Relaxed structures from a DFT study of these cases:
- perovskite BaTiO3 with 1 K for Ba and 1 Nb for Ti in 8 formula units; one quasi-random cell, stress-free
- perovskite KNbO3; stress-free

They can include metastable forms, forms that only their symmetry keeps from distorting, and reference structures, such as a clean host or a free molecule. Many lattices were held, and may come from another functional. Learned potentials proposed many of the starting structures, and made any amorphous part.

A crystal, started in the perovskite structure (7 Ba, 1 K, 1 Nb, 24 O and 7 Ti atoms), loosely relaxed in PBEsol with the lattice free:
40
Lattice="8.0069 -0.0087 0.0025 -0.0087 7.9961 -0.005 0.0025 -0.005 7.9568" pbc="T T T"
Ba 4.008 -0.002 0.008
Ba 7.962 -0.004 0.014
O 2.032 1.927 0.003
Ba 4.004 3.948 0.006
Ba 7.956 3.942 0.024
O 2.025 5.926 0.044
O 6.039 1.917 0.083
O 6.029 5.917 0.103
O 4.067 1.927 2.03
O 0.071 1.952 2.016
Ti 5.926 2.022 1.991
O 2.027 3.934 2.018
O 0.026 5.917 2.032
O 4.022 5.927 2.044
Nb 1.959 5.979 2.033
Ti 5.97 6.048 1.982
O 2.036 7.926 2.003
O 6.004 7.881 2.037
Ti 1.9 1.966 2.112
O 6.028 3.885 2.054
Ba 4.011 -0.003 4.033
O 2.05 1.948 3.976
Ba 4.002 3.946 4.035
Ba 7.957 3.935 4.044
O 2.041 5.909 4.021
K 7.955 7.983 4.033
O 6.021 1.933 4.052
O 6.007 5.897 4.055
Ti 5.954 1.995 5.934
Ti 5.935 6.027 5.924
O 0.056 1.942 6.022
O 4.072 1.918 6.007
O 2.028 3.889 5.995
O 6.037 3.881 6.03
O 0.061 5.91 6.037
O 4.065 5.918 6.023
Ti 1.901 6.045 5.985
O 2.037 7.881 6.01
O 6.011 7.889 6.04
Ti 1.915 2.022 6.062

A crystal, started in the perovskite structure (7 Ba, 1 K, 1 Nb, 24 O and 7 Ti atoms), loosely relaxed in PBEsol with the lattice free:
40
Lattice="7.9531 0.0033 0.0037 0.0033 8.0043 0.0098 0.0037 0.0099 8.0014" pbc="T T T"
O 1.986 6.028 0.045
O 2.013 2.023 0.085
O 5.993 2.025 0.074
O 5.961 6.035 0.09
Ti 1.914 1.959 1.943
Ti 5.961 5.936 1.944
O 2.024 0.023 2.014
O 5.968 0.053 2.02
Ti 5.919 1.895 1.957
O 0.058 2.043 2.023
O 4.031 2.028 2.046
O 2.011 4.036 2.038
O 5.988 4.082 2.043
O 0.012 6.019 2.026
Nb 1.966 6.001 2.014
O 3.986 6.034 2.043
Ba 4.01 3.962 4.019
Ba 7.939 3.955 4.017
O 2.003 6.016 4.034
Ba 4.005 8.008 4.019
K 7.935 8.006 4.013
O 2.028 2.043 4.061
O 5.977 2.044 4.067
O 5.947 6.02 4.068
Ti 1.938 1.901 5.906
Ti 5.949 1.923 5.924
Ti 6.059 5.964 5.909
O 2.004 0.063 6.043
O 5.952 0.058 6.049
O 4.015 2.036 6.039
O 1.992 4.083 6.034
O 5.97 4.075 6.04
Ti 2.049 5.935 5.975
O 3.933 6.045 6.039
O 0.032 2.052 6.053
O 7.935 6.026 6.058
Ba 3.992 0.015 7.964
Ba 7.928 0.013 7.956
Ba 4.008 3.963 7.971
Ba 7.934 3.974 7.971

A crystal, started in the perovskite structure (Ba7KNbTi7O24), relaxed in PBEsol with the lattice free:
{"group": "Cm", "cell": {"a": 11.305, "b": 11.283, "c": 7.993, "beta": 90.22}, "sites": [["Ba", "2a", 0.0045, 0, 0.9938], ["Ba", "2a", 0.0051, 0, 0.5001], ["Ba", "2a", 0.4994, 0, 0.4999], ["Ba", "4b", 0.252, 0.2469, 0.4995], ["Ba", "4b", 0.2523, 0.2467, 0.9935], ["K", "2a", 0, 0.5, 0.9934], ["Nb", "2a", 0.2492, 0.5, 0.2437], ["O", "2a", 0.2448, 0, 0.0057], ["O", "2a", 0.2466, 0, 0.5067], ["O", "2a", 0.2469, 0.5, 0.5021], ["O", "2a", 0.2482, 0.5, 0.0027], ["O", "4b", 0.119, 0.1281, 0.2527], ["O", "4b", 0.1195, 0.1271, 0.7533], ["O", "4b", 0.1211, 0.3728, 0.7498], ["O", "4b", 0.1231, 0.3744, 0.2545], ["O", "4b", 0.3684, 0.3776, 0.7525], ["O", "4b", 0.3692, 0.1244, 0.7507], ["O", "4b", 0.3694, 0.1243, 0.2544], ["O", "4b", 0.3715, 0.3751, 0.2525], ["O", "4b", 0.4963, 0.2495, 0.5069], ["O", "4b", 0.4966, 0.2516, 0.0073], ["Ti", "2a", 0.2579, 0.5, 0.7447], ["Ti", "2a", 0.26, 0, 0.7438], ["Ti", "2a", 0.2619, 0, 0.2394], ["Ti", "4b", 0.0056, 0.2481, 0.2374], ["Ti", "4b", 0.009, 0.2534, 0.7408]]}

A crystal, started in the perovskite structure (Ba7KNbTi7O24), relaxed in r2SCAN+rVV10 with the lattice free:
{"group": "Cm", "cell": {"a": 11.343, "b": 11.319, "c": 8.021, "beta": 90.24}, "sites": [["Ba", "2a", 0.0043, 0, 0.994], ["Ba", "2a", 0.0049, 0, 0.5001], ["Ba", "2a", 0.4994, 0, 0.4999], ["Ba", "4b", 0.2518, 0.247, 0.4996], ["Ba", "4b", 0.2521, 0.2468, 0.9937], ["K", "2a", 0, 0.5, 0.9937], ["Nb", "2a", 0.2492, 0.5, 0.243], ["O", "2a", 0.2453, 0, 0.0062], ["O", "2a", 0.2469, 0.5, 0.5023], ["O", "2a", 0.247, 0, 0.5074], ["O", "2a", 0.248, 0.5, 0.0032], ["O", "4b", 0.1187, 0.1287, 0.2523], ["O", "4b", 0.1193, 0.1276, 0.7533], ["O", "4b", 0.1207, 0.3728, 0.7501], ["O", "4b", 0.123, 0.3745, 0.2539], ["O", "4b", 0.3679, 0.378, 0.7525], ["O", "4b", 0.3693, 0.1239, 0.7511], ["O", "4b", 0.3696, 0.1238, 0.2539], ["O", "4b", 0.3712, 0.3753, 0.2521], ["O", "4b", 0.4965, 0.2493, 0.5076], ["O", "4b", 0.4968, 0.2511, 0.0078], ["Ti", "2a", 0.2579, 0.5, 0.7442], ["Ti", "2a", 0.2607, 0, 0.7438], ["Ti", "2a", 0.2625, 0, 0.2387], ["Ti", "4b", 0.0058, 0.2484, 0.2368], ["Ti", "4b", 0.0093, 0.2537, 0.7407]]}

A crystal, started in the perovskite structure (Ba7KNbTi7O24), relaxed in LDA with the lattice free:
{"group": "Cm", "cell": {"a": 11.185, "b": 11.177, "c": 7.905, "beta": 90.13}, "sites": [["Ba", "2a", 0.0041, 0, 0.9944], ["Ba", "2a", 0.0046, 0, 0.5008], ["Ba", "2a", 0.4986, 0, 0.501], ["Ba", "4b", 0.2513, 0.2468, 0.5004], ["Ba", "4b", 0.2517, 0.2466, 0.9943], ["K", "2a", 0.4993, 0, 0.994], ["Nb", "2a", 0.2482, 0.5, 0.2453], ["O", "2a", 0.2453, 0, 0.0039], ["O", "2a", 0.2471, 0.5, 0.5013], ["O", "2a", 0.2472, 0, 0.5047], ["O", "2a", 0.2485, 0.5, 0.0009], ["O", "4b", 0.1201, 0.1274, 0.2519], ["O", "4b", 0.1207, 0.1265, 0.7526], ["O", "4b", 0.1219, 0.3734, 0.7496], ["O", "4b", 0.1231, 0.3743, 0.2538], ["O", "4b", 0.3695, 0.377, 0.7518], ["O", "4b", 0.3702, 0.1248, 0.7504], ["O", "4b", 0.3704, 0.1248, 0.2537], ["O", "4b", 0.3723, 0.3747, 0.2518], ["O", "4b", 0.4968, 0.2496, 0.505], ["O", "4b", 0.497, 0.2515, 0.0053], ["Ti", "2a", 0.2563, 0.5, 0.7472], ["Ti", "2a", 0.2582, 0, 0.7462], ["Ti", "2a", 0.2603, 0, 0.2416], ["Ti", "4b", 0.004, 0.2482, 0.2393], ["Ti", "4b", 0.0072, 0.2535, 0.743]]}

A crystal, started in the perovskite structure (KNbO3), relaxed in LDA with the lattice free:
{"group": "R3m", "cell": {"a": 5.604, "c": 6.872}, "sites": [["K", "3a", 0, 0, 0.9967], ["Nb", "3a", 0, 0, 0.489], ["O", "9b", 0.167, 0.334, 0.3423]]}
